formula	symmetry	case	functional	remark	result
Sc2FeC2	C2/m, No. 12	-	r2SCAN meta-GGA	-	rigidity modulus 73 GPa; Young's modulus E 182 GPa
Fm-3m Na2Se(110) on Fm-3m CeO2(110)	-	-	r²SCAN+rVV10 with HSE06 band edges	-	valence band lineup (Na2Se measured from CeO2) 1.81 eV; conduction band lineup (Na2Se measured from CeO2) 1.28 eV
rhodium silicide (100)/trigonal silica (01-11) interface	-	-	r²SCAN+rVV10 with HSE06 band edges	this method failed a lab check: a barrier's change between two metals on one substrate	n-type barrier height 3.67 eV; p-type barrier height 4.19 eV
thorium dioxide (111) on top of Ba2ZnN2 (001), fit 2	-	-	r²SCAN+rVV10 with HSE06 band edges	-	valence band lineup (ThO2 measured from Ba2ZnN2) -4.68 eV; conduction band lineup (ThO2 measured from Ba2ZnN2) 0.169 eV
silver tetrafluoroaurate (112) deposited on germanium (111)	-	-	r²SCAN+rVV10	-	work of separation W_sep 2.23 J m⁻²; closest atomic contact across the interface 1.78 Å; interfacial dipole energy 1.44 eV
Pnma Bi2S3(100) on P63mc PbI2(0001) [4H polytype]	-	-	r²SCAN+rVV10	-	work of separation W_sep 0.187 J m⁻²; closest atomic contact across the interface 3.72 Å; interfacial dipole energy 0.125 eV
Ta2NiBe16(10-11) slab	R3m, No. 160	no spin	r2SCAN meta-GGA	-	γ_surf 2.83 J m⁻²
Cu2CdSnTe4 (101) deposited on strontium dialuminate (110)	-	-	r²SCAN+rVV10	-	work of separation W_sep 1.03 J m⁻²; closest atomic contact across the interface 2.08 Å; interfacial dipole energy 1.41 eV
lithium fluoride (100) deposited on boron arsenide (110)	-	-	r²SCAN+rVV10	-	work of separation W_sep 0.225 J m⁻²; closest atomic contact across the interface 2.99 Å; interfacial dipole energy -0.308 eV
platinum (100) deposited on BaAl2Te4 (100)	-	-	r²SCAN+rVV10	this method failed a lab check: work of separation	work of separation W_sep 2.45 J m⁻²
P4/mmm FePt(001) on F-43m ZnSe(110)	-	-	r²SCAN+rVV10 with HSE06 band edges	this method failed a lab check: a barrier's change between two metals on one substrate	n-type barrier height 0.562 eV; p-type barrier height 1.78 eV
iron (110) deposited on CsCuO (110)	-	-	r²SCAN+rVV10	this method failed a lab check: work of separation	work of separation W_sep 0.477 J m⁻²
WSi2N4/lead iodide van der Waals heterostructure	-	-	r²SCAN+rVV10	-	areal binding energy 13.2 meV/Å^2; interlayer spacing 3.52 Å; interface dipole potential step -0.0556 eV
CaAgAs (10-10) deposited on lithium phosphide (0001)	-	-	r²SCAN+rVV10	-	work of separation W_sep 1.36 J m⁻²; closest atomic contact across the interface 2.47 Å; interfacial dipole energy 1.25 eV
Hf2NiGa3	R-3m, No. 166	-	r2SCAN meta-GGA	-	volume 15.7 Å^3/atom
NaScO2 (10-14) on top of hexagonal molybdenum ditelluride (0001), fit 2	-	-	r²SCAN+rVV10 with HSE06 band edges	-	valence band lineup (NaScO2 measured from MoTe2) -0.914 eV; conduction band lineup (NaScO2 measured from MoTe2) 3.66 eV
CdPo	F-43m	-	r²SCAN+rVV10	-	net magnetization 0.00 Bohr magnetons per atom
Zr2B	R-3m, No. 166	-	r2SCAN meta-GGA	the crystal is unstable	energy released on reaction with solid magnesium 0.11 eV per Mg atom
Au(111) on Al2O3(11−20) (corundum structure)	-	-	r²SCAN+rVV10	-	interfacial separation 2.29 Å
lithium (100) deposited on SrSn (010)	-	-	r²SCAN+rVV10	-	work of separation W_sep 0.662 J m⁻²; closest atomic contact across the interface 2.81 Å; contact potential difference 0.919 eV
gallium selenide/In2Se3-tet van der Waals heterostructure	-	-	r²SCAN+rVV10 with HSE06 band edges	this method failed a lab check: barrier for holes	valence band lineup (In2Se3-tet measured from GaSe) 0.861 eV
NbIr (110) deposited on Cu3Al (001)	-	-	r²SCAN+rVV10	-	work of separation W_sep 3.91 J m⁻²; closest atomic contact across the interface 2.39 Å; contact potential difference -0.00564 eV
I4/mmm Ba4As2O(001) on Pnma Ca2SiO4(100)	-	-	r²SCAN+rVV10	-	work of separation W_sep 1.06 J m⁻²; closest atomic contact across the interface 2.63 Å; interfacial dipole energy 1.90 eV
bismuth tetratitanate (100) on top of calcium hydride chloride (001)	-	-	r²SCAN+rVV10 with HSE06 band edges	-	valence band lineup (Bi2Ti4O11 measured from CaHCl) -0.686 eV; conduction band lineup (Bi2Ti4O11 measured from CaHCl) -2.05 eV
B2 HfCo	Pm-3m	-	r2SCAN meta-GGA	-	density 12.39 g cm⁻³; energy relative to competing phases -169 meV per atom; cohesion energy 5.96 eV per atom; DOS at EF 0.38 per eV per atom
interface of cadmium selenide with HgxMg1−xSe (x = 0.1875) (substrate: Zn0.125Cd0.875Se(001))	-	-	HSE06 + spin-orbit coupling	-	conduction band lineup (Hg0.1875Mg0.8125Se measured from CdSe) 0.610 eV; valence band lineup (CdSe measured from Hg0.1875Mg0.8125Se) 0.419 eV; calculated band gap of CdSe 1.37 eV; calculated band gap of Hg0.1875Mg0.8125Se 2.40 eV
lead fluoride (110) on top of cubic cadmium sulfide (110)	-	-	r²SCAN+rVV10 with HSE06 band edges	-	valence band lineup (PbF2 measured from CdS) -1.57 eV; conduction band lineup (PbF2 measured from CdS) 1.75 eV
diplatinum silicide (101) deposited on bismuth germanate (110), fit 2	-	-	r²SCAN+rVV10	this method failed a lab check: work of separation	work of separation W_sep 1.08 J m⁻²
NbAu2 (11-20) deposited on Co2MnSi (110)	-	-	r²SCAN+rVV10	-	work of separation W_sep 3.99 J m⁻²; closest atomic contact across the interface 2.62 Å; contact potential difference 0.404 eV
Cs2HfTe3O12	R-3m	-	HSE06 hybrid DFT	-	calculated smallest direct band-gap energy Eg,dir 3.86 eV; calculated SOC-corrected band gap 3.39 eV
C2/m Ga4GeO8(20-1) on P63mc MgTe(11-20), fit 3	-	-	r²SCAN+rVV10	-	work of separation W_sep 0.713 J m⁻²; closest atomic contact across the interface 2.05 Å; interfacial dipole energy 0.229 eV
YNiSb (110) deposited on Cs2P3 (111), fit 2	-	-	r²SCAN+rVV10	-	work of separation W_sep 0.841 J m⁻²; closest atomic contact across the interface 2.13 Å; interfacial dipole energy 1.98 eV